formula	symmetry	case	method	remark	result	experiment
Ra7CaMn4Fe4O24	R3m, rhombohedral	-	DFT (r2SCAN)	-	formation energy from the elements -2.21 eV atom⁻¹	-
FeZn7	Pm-3, cubic	-	DFT (r2SCAN)	-	maximum local moment m_max 2.85 Bohr magnetons; J_s 0.00 T; absolute spin polarisation at the Fermi level 0.00 %; energy by which FM order is favored over the best competing order -27 meV per magnetic atom	-
Sc3Tc	P63/mmc, hexagonal	(11-21) surface	r2SCAN+rVV10	-	electron work function 3.26 eV	-
LiSr3Pd	P-1, triclinic	(2-10) surface	DFT (r2SCAN)	-	surface energy per unit area 0.42 J/m^2	-
In24NbAs7O56	C2, monoclinic	-	DFT (r2SCAN)	-	magnetic moment per atom 0.00 μ_B/atom	-
Ba2Pt	R-3m, rhombohedral	(0001) surface	RPBE	-	RPBE ΔE_ads(*H) -0.196 eV; energy of adsorption of CO (GGA-RPBE) -0.39 eV; RPBE adsorption energy difference ΔE_H − ΔE_CO 0.20 eV	-
tetragonal red lead	-	-	hybrid DFT (HSE06)	-	calculated E_g^dir 2.16 eV	-
Ba8Nb7O24	P-3m1, trigonal	(0001) surface	DFT (r2SCAN)	-	electron work function 1.96 eV	-
Pb8Te	I4/mmm	-	r2SCAN+rVV10	-	particle elongation (Gibbs–Wulff construction) 1.05; equilibrium crystal shape (ECS) flatness 1; Wulff-shape surface energy Σγ_hkl A_hkl/ΣA_hkl 0.44 J/m^2; E_f of a 5 nm nanoparticle 0.091 eV atom⁻¹; Wadell sphericity of the Wulff polyhedron 0.98	-
Y2Cd	I4/mmm	-	DFT (r2SCAN)	-	maximum local moment m_max 0.31 Bohr magnetons; J_s 0.00 T; absolute spin polarisation at the Fermi level 0.00 %; energy by which FM order is favored over the best competing order -10 meV per magnetic atom	-
Sc24Hf8N32Br	Cm, monoclinic	NSP calculation	DFT (r2SCAN)	-	volume per atom 11.6 Å3/atom	-
Tb2CrSbO7	Imma, orthorhombic	-	r2SCAN+U	-	modulus of rigidity 112 GPa; elastic modulus 282 GPa	-
Zr2GeN	P63/mmc, hexagonal	-	DFT-PBEsol	-	crystal density 7.22 g/cm3; energy above the convex hull of competing phases 96 meV atom⁻¹; DOS at the Fermi level 0.40 per eV per atom	-
MgGa2SnAs4	I-4, tetragonal	(100) surface	r2SCAN+rVV10	-	surface energy per unit area 0.89 J/m^2	-
SrCa7Nb16O32	Cm, monoclinic	-	r2SCANh	-	volume per atom 12.6 Å3/atom	-
ZrAu2	I4/mmm, tetragonal	(110) surface	DFT (r2SCAN)	-	electron work function 4.38 eV	-
scheelite-type YVO4	I41/a	Cu on Y's site	the study of a defect in HSE06 (with r2SCAN's lattice and size correction)	-	acceptor transition level of the defect above the valence band maximum (HSE06) 0.63 eV; depth of the deepest CTL from the closest band edge (HSE06 hybrid functional) 1.32 eV	-
Sc7CrW12O48	P1, triclinic	-	DFT (r2SCAN)	the magnetic order is undecided	maximum local moment m_max 2.36 Bohr magnetons; J_s 0.03 T; energy by which FM order is favored over the best competing order 0.0 meV per magnetic atom	-
Sr3ZnON2	P4/mmm, tetragonal	-	r2SCAN+rVV10	-	formation energy from the elements -1.41 eV atom⁻¹	-
Ac3CoO6	Cmc21	-	DFT (r2SCAN)	-	incompressibility 104 GPa	-
YRh2Ge2	I4/mmm, tetragonal	-	DFT-PBEsol	-	magnetic moment per atom 0.00 μ_B/atom	-
Mg2TaN3	C2/m	(10-1) surface	DFT (r2SCAN)	on (10−1), next to N and Ta	r²SCAN barrier height E_b for dissociative chemisorption of gaseous H2 0.399 eV; H2 dissociation barrier relative to the adsorbed molecule at the r2SCAN level 0.46 eV; TS energy for H2 bond scission calculated with the r2SCAN meta-GGA 0.40 eV; adsorption energy ΔE_ads of H2 dissociated into neighboring fragments, calculated with r2SCAN -0.50 eV	-
BaRhZn3	Imma, orthorhombic	-	r2SCAN+rVV10	-	calculated VBM–CBM gap 0.00 eV	-
half-Heusler NbCoSb	-	(110) surface	DFT (r2SCAN)	on (110), N next to Nb, H to Co and Nb	NH3 dissociation barrier relative to the adsorbed molecule at the r2SCAN level 0.85 eV; adsorption energy ΔE_ads of NH3 dissociated into neighboring fragments, calculated with r2SCAN -1.85 eV; TS energy for NH3 bond scission calculated with the r2SCAN meta-GGA -0.542 eV	-
Cu3SbS3	P212121	-	hybrid DFT (HSE06)	-	calculated VBM–CBM gap 2.04 eV	Cu3SbS3 (phase not stated): band gap 1.83 eV (approximate value)
Ti2InC	P63/mmc, hexagonal	(10-10) surface	r2SCAN+rVV10	-	electron work function 4.13 eV	-
spinel zinc indate	Fd-3m, cubic	-	DFT (r2SCAN)	-	volume per atom 12.7 Å3/atom	-
Ta6CN2	P-31m, trigonal	(20-21) surface	DFT (r2SCAN)	-	surface energy per unit area 3.08 J/m^2	-
rock-salt cadmium sulfide	-	-	derived from r2SCAN, and from the RPA on the lowest face (on RPBE's orbitals, with r2SCAN's relaxation)	-	Griffith fracture toughness K_Ic from the RPA surface energy 0.317 MPa √m	-
BeSiAsP	Cc	Na on Be's site	the study of a defect (r2SCAN, against HSE06's band edges)	-	defect formation enthalpy at mid-gap E_F under the growth conditions most favourable to the defect 2.49 eV	-
Sr2Pd3In	R-3m, rhombohedral	-	r2SCAN+rVV10	-	crystal density 7.83 g/cm3; energy above the convex hull of competing phases 12 meV atom⁻¹; cohesive energy E_c 3.99 eV atom⁻¹; DOS at the Fermi level 0.43 per eV per atom	-
ordered Sc1.5In0.5N	P63/mmc, hexagonal	(10-12) surface	r2SCAN+rVV10	-	electron work function 3.23 eV	-